With rVV10, we obtain for Pt substituting for Rh in ScRhSi3 in Cmmm (25% Pt) a density of states within about 0.4 eV of the Fermi energy of 0.393 states/eV per atom.
With EAM (force field), we obtain for Ta6MoW4Co in Imm2 an incompressibility of 212 GPa.
Calculations on a W substitutional on Nb (W_Nb) (site 1 of 2) in ZrNb2VN4 in Pmm2 (1 out of 8) with HSE06 (remark: doubtful: it includes the strain energy of another functional's geometry) yield a substitution energy E_sub of 1.76 eV.
Calculations on a Cu substitutional on Cr (Cu_Cr) in CrRh2Sb in I4/mmm (1 out of 8) with PBEsol yield a substitution energy E_sub of -0.28 eV.
With SCAN+rVV10, we obtain for ordered Ta0.25Nb0.75P2 in P1 (remark: doubtful: it includes the strain energy of another functional's geometry) a mixing energy relative to NbP2 and TaP2 in the C2/m structure of -0.389 meV/atom.
Calculations on Pb3Sn2SeTe4 in I4/mmm with r²SCAN yield a cell volume per atom of 32.8 Å³/atom.
With r²SCAN, we obtain for KAgInCl6 (100) in C2 (10.4-Å-thick slab) a surface energy per unit area of 0.16 J/m2.
Calculations on CrIr5 (110) in P4/mmm (3.8-Å-thick slab) with r²SCAN (remark: doubtful: the cells may be in different spin or electronic states, so their differences needn't come from the stated change) yield a work function Φ of 5.52 eV.
With PBEsol, we obtain for a (11-20)-oriented slab of Y4PdCu2Zn (t_film ≈ 7 Å, surface ∥ parent {110}_cubic, outermost Cu → Ag) a mean NN distance of 2.911 Å, a thickness between the outermost atoms of 4.989 Å and a distance from a substituted site to the nearest host atom in the film of 2.913 Å.
Calculations on a S substitutional on N (S_N) (site 2 of 2) in Mg3HfTi2N6 in C2/m (1 out of 18) with r²SCAN yield a length of lattice vector a of 5.376 Å, a length of lattice vector b of 9.308 Å, a lattice parameter c of 5.402 Å, an average nearest-neighbor distance at the 6-coordinate dopant site of 2.387 Å and a lattice volume change on a per-atom basis of 3.594 %.
With PBEsol, we obtain for Hg2Zn2S3Se in Cm a polycrystalline transverse sound velocity of 1.851 km/s and a Debye characteristic temperature from elastic data of 218.1 K.
Calculations on a (100)-oriented slab of BaGa3Al (thickness t ≈ 11 Å) with PBEsol (remark: doubtful) yield a density of states within about 0.2 eV of the Fermi energy of 0.477 states/eV per atom.